Computed values

Br<sub>2</sub>OTh in P6<sub>3</sub>/mmc
functional: rev-vdW-DF2
net spin moment: 0.0 Bohr magnetons per atom

KLiWO<sub>4</sub> (lithium potassium tungstate) in P6<sub>3</sub>
functional: r2SCAN
computed band gap E<sub>g</sub>: 5.2 eV

F<sub>2</sub>NaTl in R-3m
functional: r2SCAN
E<sub>f</sub>: -2.4 eV per atom

CaSi2B2O8 in P21/c
functional: an optimally tuned hybrid (PBE-based)
computed E<sub>g</sub>^dir − E<sub>g</sub> (optimally tuned hybrid): 0.00 eV
tuned amount of Fock exchange in the short range: 36.8 %
mean-square spread of the Wannier orbital chosen for optimal tuning: 0.80 Å²